Computed values

[r²SCAN] SiO₂ (silica) (I4̄3m): isochoric specific heat at 298 K = 0.734 J/(g K)
[r²SCAN] K3Ta3O6(BO3)2 (P-62m): isochoric specific heat at 298 K = 0.416 J/(g K)
[r²SCAN] Cu₃NbS₂Se₂ (Cmm2): isochoric specific heat at 298 K = 0.363 J/(g K)
[r²SCAN] Ag₂BGaSe₄ (I4̄): isochoric specific heat at 298 K = 0.297 J/(g K)
[r2SCAN+rVV10] Ag₂CdGeTe₄ (I4̄): isochoric specific heat at 298 K = 0.213 J/(g K)
[r2SCAN+U] CoF₆NiZn (P3̄1c): isochoric specific heat at 298 K = 0.644 J/(g K)
[r²SCAN] CuLuO₂ (R3̄m): isochoric specific heat at 298 K = 0.300 J/(g K)
[r2SCAN+rVV10] F₄GeMg (C2): isochoric specific heat at 298 K = 0.724 J/(g K)
[r2SCAN+rVV10] Ba₃ClInS₄ (I4/mcm): isochoric specific heat at 298 K = 0.307 J/(g K)
[r²SCAN] Ba₂LiN₄Re (P2₁/m): isochoric specific heat at 298 K = 0.295 J/(g K)
[r²SCAN] double perovskite Ca₂InO₆Sb: isochoric specific heat at 298 K = 0.475 J/(g K)
[r²SCAN] triclinic strontium pyrovanadate: isochoric specific heat at 298 K = 0.530 J/(g K)
[r²SCAN] Al₃NbO₁₄Si₂Sr₃ (P321): isochoric specific heat at 298 K = 0.556 J/(g K)
[r²SCAN] AlBCu₂Se₄ (I4̄): isochoric specific heat at 298 K = 0.368 J/(g K)
[r²SCAN] Li2MnSnS4 (Pna21): isochoric specific heat at 298 K = 0.558 J/(g K)
[r2SCAN+rVV10] AsCsMn (P4/nmm): isochoric specific heat at 298 K = 0.275 J/(g K)